According to r2SCAN, Au2AgNiIn2 (C2) (+3% equibiaxial strain in (010)) (remark: doubtful: two programs disagree under PBEsol) has a maximum distance from Au to its first-shell neighbors of 3.098 angstrom.